Simulation summary

Formula; Symmetry; Theory; Real part of the dielectric function at 633 nm; ε_2 at 633 nm
ZrIr₂; I4₁/amd; r²SCAN; 10; 31
TaNb₂Mo₅; I4/mmm; r²SCAN; -3.0; 22
Mn; I-43m; r²SCAN; -0.02; 19
Co₃CrN₄; I4̄2m; r²SCAN; -0.18; 20